Calculated properties

PBEsol ΔSCF on r²SCAN+rVV10 geometries run on clean Ir(111), surface Ir atom (bonded to 9 Ir, and to As of the adsorbate; 0.1 Å above the adsorbate-free surface's top heavy atom) beside intact adsorbed AsH3, 0.98 nm⁻² coverage (remark: its lab check passed, but had no case like this; at best metastable, as a reacted form is lower) finished: core-level Ir 4f7/2 binding energy (from the Fermi level, calibrated to one measured line) = 60.66 eV, core-level Ir 4f7/2 binding-energy shift (relative to the substrate's own line) = -0.15 eV